DFT results

- Y4AsSe3 [Cmmm], neutral Se interstitial, 32-atom cell, from the pure elements: PET-OMat-S (machine-learned potential) formation enthalpy 1.7 eV
- CsCuZrSe3 [Cmcm], neutral Zr vacancy, 36-atom cell, from the pure elements: vdW-DF-cx (remark: doubtful: it includes the strain energy of another functional's geometry) formation enthalpy 6.4 eV
- AgZnTe2 [I-42d], (110) surface, 4.4 Å film: DFT (r2SCAN) density of states within about 0.2 eV of the Fermi energy 1.055 states/eV per atom
- PtTe5(100) [Cmmm], thickness t = 8.2 Å: DFT-PBEsol γ_surf 0.6 J/m^2
- ScY2Mg [P4mm]: hybrid DFT (HSE06) density of states within about 0.2 eV of the Fermi energy 0.960 states/eV per atom, avg. Fermi velocity vF 2.671 10⁵ m/s
- SnGe3Si [Cm], In substituting for Ge (site 1 of 6), 1 in 18: hybrid DFT (HSE06) calculated largest gap near EF 0.517 eV, calculated HOMO-LUMO energy gap ΔEHL 0.000 eV
- Al4Ga4Se7S [P3m1], point defect V_Al^{0} (site 2 of 4), 48-atom supercell: DFT (LDA) (remark: doubtful: the moment doesn't fit the electron count, so bands are partly filled on this k-mesh) total magnetization of the cell 0.505 μ_B, largest atomic spin magnetic moment 0.066 μ_B
- Re2S3Se [P-1]: rev-vdW-DF2 E_form -0.6 eV atom⁻¹